When an N atom (bonded to C and Si; one of 4 alike) of gaseous tetrakis(isocyanato)silane (Si(NCO)4) (isolated molecule) is calculated with r2SCAN ΔSCF on r2SCAN+rVV10 geometries, the core-level N 1s binding energy (from the vacuum level, calibrated to one measured line) is 406.04 eV, the core-level N 1s binding-energy shift (relative to N bonded to 3 H in gaseous NH3) is 0.52 eV, the initial-state part of the N 1s shift (relative to N bonded to 3 H in gaseous NH3) is 1.78 eV and the final-state (screening) part of the N 1s shift (relative to N bonded to 3 H in gaseous NH3) is -1.26 eV.

When an N atom (in C6H18N3Sn; bonded to 2 C and Sn; one of 3 alike) of the adsorbed product of the step Si-H* + Sn(NMe2)4 → Si-Sn(NMe2)3* + HNMe2 on Si(100)-(2×1) with the dangling bond of every dimer atom saturated by one H (surface coverage 0.85 nm⁻²) is calculated with HSE06 ΔSCF on r2SCAN+rVV10 geometries (remark: its lab check passed, but had no case like this; the product may have lower forms), the core-level N 1s binding energy (from the vacuum level of the adsorbate-free surface, calibrated to one measured line) is 402.09 eV.

When an N atom (in C4H12N2Sn; bonded to 2 C and Sn) of reacted Sn(NMe2)4 (split into C4H12N2Sn (on Mo) and 2 × C2H6N (on Mo)) on bare (110)-oriented molybdenum surface (surface coverage 0.89 nm⁻²) is calculated with PBEsol ΔSCF on r2SCAN+rVV10 geometries (remark: its lab check passed, but had no case like this; other products may be lower; the hole is probably overscreened in this small cell; a charge-transfer final state, so the main line may lie higher), the core-level N 1s binding energy (from the Fermi level, calibrated to one measured line) is 398.08 eV.

When an N atom (in C6H16NSi; bonded to 2 C and Si; accepting an H bond from O) of the adsorbed product of the step O-H* + SiMe3(NEt2) → O-SiMe2(NEt2)* + CH4 on α-cristobalite SiO2(101) slab with single (Q3) silanols at a coverage of 4.9 nm⁻² (surface coverage 0.61 nm⁻²) is calculated with r2SCAN ΔSCF on r2SCAN+rVV10 geometries (remark: its lab check passed, but had no case like this; the product may have lower forms), the core-level N 1s binding energy (from the vacuum level of the adsorbate-free surface, calibrated to one measured line) is 404.20 eV.

When an N atom (in N2; bonded to N, and to Rh of the surface) of reacted N2O (split into N2 (on Rh) and O (on Rh)) on bare (111)-oriented rhodium surface (surface coverage 1.01 nm⁻²) is calculated with r2SCAN ΔSCF on r2SCAN+rVV10 geometries (remark: other products may be lower), the core-level N 1s binding energy (from the Fermi level, calibrated to one measured line) is 400.51 eV.

We ran r2SCAN ΔSCF on r2SCAN+rVV10 geometries on an N atom (bonded to 2 N) of intact adsorbed benzotriazole on amorphous Al2O3 with 7.2 OH per nm² (coverage 0.90 per nm²) (remark: its lab check passed, but had no case like this; one small patch, and a learned potential made the glass; the surface is metastable, as it has a lower form) and found that its core-level N 1s binding energy (from the vacuum level of the adsorbate-free surface, calibrated to one measured line) is 406.14 eV.

We ran LAK ΔSCF on r2SCAN geometries on an N atom (bonded to 5 Ti at 2.08 to 2.17 Å and 1 Al at 2.28 Å; bonded to the added Al; 2.1 Å into the electrode from the electrode's outer plane) at Al on Ti's site (in the electrode's outer plane) in a stack of monoclinic HfO2(010) between TiN(001) electrodes with 3.7 more O per nm² (remark: atoms' shifts narrowly missed their lab check; one small model of the interface) and found that its core-level N 1s binding energy (from the Fermi level, calibrated to one measured line) is 396.76 eV and its core-level N 1s binding-energy shift (relative to the mean line inside the electrode without the defect) is -0.34 eV.

When a surface N atom (bonded to 2 H and Si, and to Ti of the adsorbate; donating 2 H bonds to N; level with the adsorbate-free surface's top heavy atom) beside intact adsorbed TiBr4 on NH2/NH-terminated β-Si3N4(0001) with 6.0 NH2 nm⁻² and 6.0 NH nm⁻² (surface coverage 0.67 nm⁻²) is calculated with HSE06 ΔSCF on r2SCAN+rVV10 geometries (remark: its lab check passed, but had no case like this), the core-level N 1s binding energy (from the vacuum level of the adsorbate-free surface, calibrated to one measured line) is 402.79 eV and the core-level N 1s binding-energy shift (relative to the substrate's own line) is 2.36 eV.

When an N atom (in C8H25HfN4; bonded to 2 C and Hf; accepting an H bond from O; one of 2 alike) of reacted Hf(NMe2)4 (turned into C8H25HfN4 (with H from the slab, on O)) on (0001)-oriented 4H-SiC with a single OH attached to every outermost silicon atom (surface coverage 1.02 nm⁻²) is calculated with HSE06 ΔSCF on r2SCAN+rVV10 geometries (remark: its lab check passed, but had no case like this; an idealized termination; other products may be lower), the core-level N 1s binding energy (from the vacuum level of the adsorbate-free surface, calibrated to one measured line) is 402.84 eV.

We ran RPBE ΔSCF on r2SCAN+rVV10 geometries on an N atom (bonded to H and 2 Si) of intact adsorbed SiMe3(NHSiMe3) on bare C54-TiSi2(001) (coverage 0.64 per nm²) (remark: its lab check passed, but had no case like this; the thin slab distorts; the surface is metastable, as it has a lower form; a bond of the surface opens; the hole is probably overscreened in this small cell) and found that its core-level N 1s binding energy (from the Fermi level, calibrated to one measured line) is 398.76 eV.

When a surface N atom (bonded to 5 Ti, and to Si of the adsorbate; 0.2 Å above the adsorbate-free surface's top heavy atom) beside intact adsorbed SiH(NMe2)3 on bare (100) face of TiN (surface coverage 0.86 nm⁻²) is calculated with r2SCAN ΔSCF on r2SCAN+rVV10 geometries (remark: its lab check passed, but had no case like this), the core-level N 1s binding energy (from the Fermi level, calibrated to one measured line) is 397.40 eV, the core-level N 1s binding-energy shift (relative to the substrate's own line) is 0.18 eV, the initial-state part of the N 1s shift (relative to the substrate's own line) is -0.01 eV and the final-state (screening) part of the N 1s shift (relative to the substrate's own line) is 0.19 eV.

We ran HSE06 ΔSCF on r2SCAN+rVV10 geometries on a surface N atom (bonded to 3 Ga, and to Si of the adsorbate; 0.2 Å above the adsorbate-free surface's top heavy atom) beside the adsorbed product of the step SiMe3(NMe2) → SiMe3* + NMe2* on bare (10-10) face of GaN (surface coverage 1.01 nm⁻²) (remark: its lab check passed, but had no case like this; the product may have lower forms) and found that its core-level N 1s binding energy (from the vacuum level of the adsorbate-free surface, calibrated to one measured line) is 402.15 eV and its core-level N 1s binding-energy shift (relative to the substrate's own line) is 0.37 eV.

We ran HSE06 ΔSCF on r2SCAN+rVV10 geometries on a surface N atom (bonded to 3 Al, and to Si of the adsorbate; level with the adsorbate-free surface's top heavy atom) beside reacted SiH4 (split into SiH3 (on N) and H (on Al)) on bare (10-10) face of AlN (surface coverage 1.08 nm⁻²) (remark: its lab check passed, but had no case like this; other products may be lower) and found that its core-level N 1s binding energy (from the vacuum level of the adsorbate-free surface, calibrated to one measured line) is 402.14 eV and its core-level N 1s binding-energy shift (relative to the substrate's own line) is 1.02 eV.

We ran r2SCAN ΔSCF on r2SCAN+rVV10 geometries on an N atom (in C8H25HfN4; bonded to H, 2 C and Hf) of reacted Hf(NMe2)4 (turned into C8H25HfN4 (with H from the slab, on O and Ti)) on hydroxyl-covered anatase TiO2(001) with a terminal OH density of 4.7 × 10¹⁴ cm⁻² (surface coverage 0.78 nm⁻²) (remark: its lab check passed, but had no case like this; the real surface's full reconstruction is left out; other products may be lower) and found that its core-level N 1s binding energy (from the vacuum level of the adsorbate-free surface, calibrated to one measured line) is 405.10 eV.

We ran PBEsol ΔSCF on r2SCAN+rVV10 geometries on an N atom (in C2H6N; bonded to 2 C, and to 2 Pt of the surface) of the adsorbed product of the step SiMe3(NMe2) → SiMe3* + NMe2* on bare (111)-oriented platinum surface (surface coverage 0.94 nm⁻²) (remark: its lab check passed, but had no case like this; the program warned about the relaxation's electronic state; the product may have lower forms) and found that its core-level N 1s binding energy (from the Fermi level, calibrated to one measured line) is 398.75 eV.

When an N atom (bonded to 2 C and Ti, and to Zn of the surface) of intact adsorbed Ti(NMe2)4 on bare a-InGaZnO4 surface (surface coverage 0.86 nm⁻²) is calculated with HSE06 ΔSCF on r2SCAN+rVV10 geometries (remark: its lab check passed, but had no case like this; one small patch, and a learned potential made the glass; at best metastable, as a reacted form is lower), the core-level N 1s binding energy (from the vacuum level of the adsorbate-free surface, calibrated to one measured line) is 404.37 eV.

When an N atom (bonded to 2 Ta at 1.98 to 2.04 Å and 1 Hf at 2.08 Å; 1.2 Å from the defect's centre; 1.5 Å into the amorphous HfO2 from the electrode's outer plane) at an O vacancy (2.0 Å into the amorphous HfO2 from the electrode's outer plane) in a stack of TaN(001)/a-HfO2/TaN(001) (+4.8 O/nm²) is calculated with PBEsol ΔSCF on r2SCAN geometries (remark: atoms' shifts narrowly missed their lab check; one small model of the interface; the stack has a lower, rebuilt form; includes a wider rearrangement of the stack; atoms move off their sites; a lower structure may be missing), the core-level N 1s binding energy (from the Fermi level, calibrated to one measured line) is 396.43 eV, the core-level N 1s binding-energy shift (relative to the mean line inside the electrode without the defect) is -1.87 eV, the initial-state part of the N 1s shift (relative to the mean line inside the electrode without the defect) is -1.92 eV and the final-state (screening) part of the N 1s shift (relative to the mean line inside the electrode without the defect) is 0.05 eV.

When an N atom (bonded to 2 C and Zr; N-C 1.45 Å, N-Zr 2.11 Å) of intact adsorbed ZrCp(NMe2)3 on Ir(111) slab with a p(2×2) array of O adatoms in threefold fcc positions (¼ monolayer) (surface coverage 0.98 nm⁻²) is calculated with r2SCAN ΔSCF on r2SCAN+rVV10 geometries (remark: its lab check passed, but had no case like this; the hole is probably overscreened in this small cell; a charge-transfer final state, so the main line may lie higher), the core-level N 1s binding energy (from the Fermi level, calibrated to one measured line) is 397.23 eV.

When an N atom (in C2H6HfN; bonded to 2 C and Hf) of the adsorbed product of the step O-H* + (O)2Hf(NMe2)2* → (O)3Hf(NMe2)* + HNMe2 (earlier: Hf(NMe2)4 binds at O-H and loses NMe2 as HNMe2, then the grafted group loses NMe2 as HNMe2 to another O-H) on OH-terminated m-HfO2(-111) (terminal OH: 2.3 nm⁻², bridging OH: 2.3 nm⁻²) (surface coverage 0.76 nm⁻²) is calculated with r2SCAN ΔSCF on r2SCAN+rVV10 geometries (remark: its lab check passed, but had no case like this; the product may have lower forms), the core-level N 1s binding energy (from the vacuum level of the adsorbate-free surface, calibrated to one measured line) is 402.47 eV.

When an N atom (in C8H24N4Ta; bonded to 2 C and Ta, and to Ru of the surface; one of 3 alike) of the adsorbed product of the step Ta(NMe2)5 → Ta(NMe2)4* + NMe2* on bare Ru(0001) (coverage 0.99 per nm²) is calculated with r2SCAN ΔSCF on r2SCAN+rVV10 geometries (remark: its lab check passed, but had no case like this; the product may have lower forms), the core-level N 1s binding energy (from the Fermi level, calibrated to one measured line) is 399.06 eV.

When an N atom (bonded to 2 C) of gaseous N,N'-di-tert-butylacetamidine (HtBu-amd) (free molecule) is calculated with RPBE ΔSCF on r2SCAN+rVV10 geometries, the core-level N 1s binding energy (from the vacuum level, calibrated to one measured line) is 402.47 eV and the core-level N 1s binding-energy shift (relative to N bonded to 3 H in gaseous NH3) is -3.05 eV.

We ran PBEsol ΔSCF on r2SCAN+rVV10 geometries on an N atom (bonded to 2 C and Si, and to Ru of the surface) of intact adsorbed SiH3(NMe2) on bare (110) face of RuAl (surface coverage 1.00 nm⁻²) (remark: its lab check passed, but had no case like this; at best metastable, as a reacted form is lower) and found that its core-level N 1s binding energy (from the Fermi level, calibrated to one measured line) is 399.66 eV.

When an N atom (bonded to 2 C and Hf, and to Mg of the surface; N-C 1.46 Å, N-Hf 2.07 Å, N-surface Mg 2.42 Å) of intact adsorbed Hf(NMe2)4 on bare MgO(100) (coverage 0.71 per nm²) is calculated with PBEsol ΔSCF on r2SCAN+rVV10 geometries (remark: its lab check passed, but had no case like this), the core-level N 1s binding energy (from the vacuum level of the adsorbate-free surface, calibrated to one measured line) is 402.94 eV.

We ran RPBE ΔSCF on r2SCAN+rVV10 geometries on an N atom (bonded to H, C and Si, and to Si of the surface) of intact adsorbed SiH2(NHtBu)2 on clean Si-Co-Si trilayer-terminated CoSi2(111) (surface coverage 0.91 nm⁻²) (remark: its lab check passed, but had no case like this; at best metastable, as a reacted form is lower) and found that its core-level N 1s binding energy (from the Fermi level, calibrated to one measured line) is 399.15 eV.